Calculated properties

At the a learned potential, on a structure that the potential relaxed and DFT didn't level, Zr₃₀PtAu₁₁C₂₇ (P3̄, no. 147) shows a volume of the MLFF-optimized structure without DFT optimization of 13.99 Å³/atom, an energy of formation ΔEf from a machine-learned interatomic potential at the geometry optimized with that potential rather than DFT of -0.849 eV per atom and an energy relative to competing phases from a machine-learning potential, on a geometry optimized with the potential but not with DFT of 64 meV atom⁻¹. According to a learned potential, on a structure that the potential relaxed and DFT didn't, Na2Ca2PtTeO8 (P21/c) has a volume of the MLFF-optimized structure without DFT optimization of 12.27 Å³/atom, an energy of formation ΔEf from a machine-learned interatomic potential at the geometry optimized with that potential rather than DFT of -1.945 eV per atom and an energy relative to competing phases from a machine-learning potential, on a geometry optimized with the potential but not with DFT of 52 meV atom⁻¹. According to a learned potential, on a structure that the potential relaxed and DFT didn't, Ni₉Ga₈Si₈ (F4̄3m, no. 216) has a volume of the MLFF-optimized structure without DFT optimization of 13.53 Å³/atom, an energy of formation ΔEf from a machine-learned interatomic potential at the geometry optimized with that potential rather than DFT of -0.350 eV per atom and an energy relative to competing phases from a machine-learning potential, on a geometry optimized with the potential but not with DFT of 50 meV atom⁻¹. At the a learned potential, on a structure that the potential relaxed and DFT didn't level, In₁₆WN₁₈ (P3, no. 143) shows a volume of the MLFF-optimized structure without DFT optimization of 15.63 Å³/atom, an energy of formation ΔEf from a machine-learned interatomic potential at the geometry optimized with that potential rather than DFT of 0.003 eV per atom and an energy relative to competing phases from a machine-learning potential, on a geometry optimized with the potential but not with DFT of 63 meV atom⁻¹.